| formula | symmetry | functional | result |
|---|---|---|---|
| C18H15N5O | P-1 | r2SCAN+rVV10 | mean net atomic charge of C from Bader analysis 0.28 e; mean net atomic charge of H from Bader analysis 0.18 e; mean net atomic charge of O from Bader analysis -1.29 e; mean net atomic charge of N from Bader analysis -1.30 e |
| CaYPd | I4mm | DFT (r2SCAN) | mean net atomic charge of Ca from Bader analysis 1.22 e; mean net atomic charge of Y from Bader analysis 0.91 e; mean net atomic charge of Pd from Bader analysis -2.13 e |
| Na3TeCl7 | Cm | r2SCAN+rVV10 | mean net atomic charge of Na from Bader analysis 0.89 e; mean net atomic charge of Te from Bader analysis 1.84 e; mean net atomic charge of Cl from Bader analysis -0.65 e |
| Ag2Ga2Bi | P4/mbm | DFT (r2SCAN) | mean net atomic charge of Ag from Bader analysis -0.22 e; mean net atomic charge of Ga from Bader analysis 0.18 e; mean net atomic charge of Bi from Bader analysis 0.07 e |